[optB88-vdW//r2SCAN+rVV10] clean TiN (100) facet, reaction [C6H6N]* + NiCp2 → C5H5* + [C6H6N]Ni(C5H5) (NiCp2 = bis(cyclopentadienyl)nickel) at a full inhibitor layer of aniline (bound by aniline → C6H6N* + ½ H2; 4.5 per nm²), lateral cell area: 1.78 nm² (remark: not checked against measurements; a structure isn't fully relaxed; from a constrained structure, not a true saddle; its electronic state is in doubt): activation barrier (from the adsorbed state) = 4.51 eV
[rev-vdW-DF2//r2SCAN+rVV10] bare Cu(100), reaction Ru(tmm)(CO)3 → C7H5O3Ru* + H* (by C-H scission; Ru(tmm)(CO)3 = tricarbonyl(trimethylenemethane)ruthenium), 1.01 nm² cell (remark: r2SCAN+rVV10 missed its lab check on barriers; the adsorbed molecule has a nearly broken bond): activation barrier (from the adsorbed state) = 1.65 eV
[r2SCAN+rVV10] a-SiO₂ (4.1 OH/nm²), reaction C10H23Si* + H2O → C10H24OSi + H* at a full inhibitor layer of (dimethylamino)dimethyl(octyl)silane (bound by SiMe2(nOct)(NMe2) + H* → SiC10H23* + C2H7N; 2.8 per nm²), lateral cell area: 1.45 nm² (remark: this method missed its lab check on layers' densities and losses; one patch of a glass that a learned potential made; the reference surface relaxed to a lower form; the slab has a lower form): activation barrier (from the adsorbed state) = 1.16 eV, transition-state energy (relative to the separated reactants) = 0.76 eV, reaction energy (from the separated reactants to the adsorbed products) = -0.24 eV, reaction energy (from the separated reactants to the separated products) = 1.02 eV, desorption energy of the gaseous product = 1.25 eV
[HSE06-D3(BJ)//r2SCAN+rVV10] (2×1)-reconstructed Si₀.₅Ge₀.₅(100) with each dimer atom capped by one H, reaction Ge-H* + PH2(tBu) → Ge-PH2* + isobutane (PH2(tBu) = (tert-butyl)phosphine), lateral cell area: 1.22 nm² (remark: r2SCAN+rVV10 missed its lab check on barriers; a lower path may exist; a structure isn't fully relaxed; one random arrangement of the alloy): activation barrier (from the adsorbed state) = 3.04 eV, transition-state energy (relative to the separated reactants) = 2.55 eV
[r2SCAN+rVV10] amorphous HfO2 with 6.7 F per nm², reaction F* + Hf(MeCp)2Me(OMe) → OMe* + Hf(MeCp)2MeF (Hf(MeCp)2Me(OMe) = methoxo(methyl)bis(methylcyclopentadienyl)hafnium), 1.19 nm² cell (remark: this method missed its lab check on barriers; one patch of a glass that a learned potential made; the saddle may be that of another motion; the slab has a lower form): activation barrier (from the adsorbed state) = 0.91 eV, transition-state energy (relative to the separated reactants) = -1.09 eV
[optB88-vdW//r2SCAN+rVV10] clean Co(0001) surface, reaction C5H14NSi* → CH3* + C4H11NSi* at a full inhibitor layer of (dimethylamino)trimethylsilane (bound by SiMe3(NMe2) → SiC5H14N* + ½ H2; 2.0 per nm²), lateral cell area: 1.47 nm² (remark: r2SCAN+rVV10 missed its lab check on layers' densities and losses): activation barrier = 1.03 eV
[optB88-vdW//r2SCAN+rVV10] H-passivated Si(100)-2×1 with each dimer atom bonded to one H, reaction Si-H* + Hf(MeCp)2Me(OMe) → Si-OMe* + HfH(MeCp)2Me (Hf(MeCp)2Me(OMe) = methoxo(methyl)bis(methylcyclopentadienyl)hafnium), lateral cell area: 1.18 nm² (remark: r2SCAN+rVV10 missed its lab check on barriers; a higher saddle may lie on the way; an unconfirmed saddle): activation barrier (from the adsorbed state) = 1.51 eV, transition-state energy (relative to the separated reactants) = 0.61 eV
[rev-vdW-DF2//r2SCAN+rVV10] Ru(0001) with a (2×2) overlayer of 0.25 ML O in hcp hollow sites, reaction HfCp(NMe2)3 → C11H22HfN3* + H* (by C-H scission, on the surface's metal atoms; HfCp(NMe2)3 = (cyclopentadienyl)tris(dimethylamido)hafnium), lateral cell area: 1.01 nm² (remark: r2SCAN+rVV10 missed its lab check on barriers; crowded by its periodic images; the adsorbed molecule has a nearly broken bond): activation barrier (from the adsorbed state) = 0.52 eV
[HSE06-D3(BJ)//r2SCAN+rVV10] a-Al₂O₃ (7.2 OH/nm²), reaction O-H* + Ru(acac)2(CO)2 → O-Ru(acac)(CO)2* + Hacac (Ru(acac)2(CO)2 = bis(acetylacetonato)dicarbonylruthenium), lateral cell area: 2.22 nm² (remark: r2SCAN+rVV10 missed its lab check on barriers; one patch of a glass that a learned potential made; the slab has a lower form): activation barrier (from the adsorbed state) = 1.68 eV, transition-state energy (relative to the separated reactants) = 0.10 eV
[ωB97M-V//r2SCAN+rVV10] H-passivated Ge(100)-2×1 with each dimer atom bonded to one H, reaction Mo(CO)6 → Mo(CO)5* + CO, lateral cell area: 1.28 nm² (remark: r2SCAN+rVV10 missed its lab check on barriers): activation barrier (from the adsorbed state) = 1.30 eV, transition-state energy (relative to the separated reactants) = 0.77 eV
[optB88-vdW//r2SCAN+rVV10] β-Si3N4(0001) with 6.0 OH and 6.0 NH per nm², carrying the product of O-H* + Ru(cymene)(chd) → O-Ru(cymene)(chd·H)*, reaction Ru(cymene)(chd·H)* + H2 → Ru(chd·H)(H2)* + cymene, 1.50 nm² cell (remark: not checked against measurements; a lower path may exist; from a constrained structure, not a true saddle; the slab has a lower form): activation barrier (from the adsorbed state) = 1.50 eV, transition-state energy (relative to the separated reactants) = 1.37 eV
[RPBE//r2SCAN+rVV10] clean c-TaN(100), distorted, reaction Mo(C6H6)2 → Mo(C6H6)* + C6H6*, lateral cell area: 1.54 nm² (remark: r2SCAN+rVV10 missed its lab check on barriers; a lower, reacted state exists; a structure isn't fully relaxed; from a constrained structure, not a true saddle; its electronic state is in doubt; the ideal slab's distortion is peculiar to this cell): activation barrier (from the adsorbed state) = -0.02 eV
[r2SCAN+rVV10] clean W(110) surface, reaction Ta(NtBu)(NMe2)3 → Ta(NtBu)(NMe2)2* + NMe2* (Ta(NtBu)(NMe2)3 = (tert-butylimido)tris(dimethylamido)tantalum) at a full inhibitor layer of aniline (bound by aniline → C6H6N* + ½ H2; 2.7 per nm²), less one molecule per cell,, lateral cell area: 1.48 nm² (remark: not checked against measurements; its electronic state is in doubt): activation barrier (from the adsorbed state) = 0.95 eV
[rev-vdW-DF2//r2SCAN+rVV10] amorphous WO3 with 4.1 OH per nm² (a model of tungsten's native oxide), carrying the product of O-H* + MoO2Br2 → O-MoO2Br* + HBr, reaction MoO2Br* + H2 → MoHO2* + HBr, 1.46 nm² cell (remark: not checked against measurements; one patch of a glass that a learned potential made): activation barrier (from the adsorbed state) = 1.09 eV, transition-state energy (relative to the separated reactants) = 0.98 eV, reaction energy (from the separated reactants to the adsorbed products) = 0.91 eV, reaction energy (from the separated reactants to the separated products) = 1.23 eV, desorption energy of the gaseous product = 0.33 eV
[rev-vdW-DF2//r2SCAN+rVV10] a-Ta₂O₅ (4.7 OH nm⁻²) bearing Ru(chd)(CO)₂* from Ru(chd)(CO)₃ → Ru(chd)(CO)₂* + CO, reaction Ru(chd)(CO)2* + H2 → Ru(chd)(CO)(H2)* + CO, lateral cell area: 1.27 nm² (remark: not checked against measurements; one patch of a glass that a learned potential made; the ligand could probably leave far faster unaided; the precursor's own reaction is doubtful; the slab has a lower form): activation barrier (from the adsorbed state) = 1.73 eV, transition-state energy (relative to the separated reactants) = 1.65 eV
[HSE06-D3(BJ)//r2SCAN+rVV10] a-InGaZnO₄ (6.9 OH/nm²), reaction Mo(PhEt)2 → Mo(PhEt)* + PhEt (Mo(PhEt)2 = bis(ethylbenzene)molybdenum), lateral cell area: 1.16 nm² (remark: r2SCAN+rVV10 missed its lab check on barriers; a lower path may exist; an electron probably moves on adsorption; crowded by its periodic images; one patch of a glass that a learned potential made; the slab has a lower form): activation barrier (from the adsorbed state) = 1.83 eV